compound; space group; method; DOS within ~0.4 eV of EF [states/eV per atom]; spin polarization ratio near the Fermi energy [%]; maximum spin magnetic moment on a single atom [μB]
Al1 Ge1 V6; No. 200; HISS; 0.699; -52.20; 0.389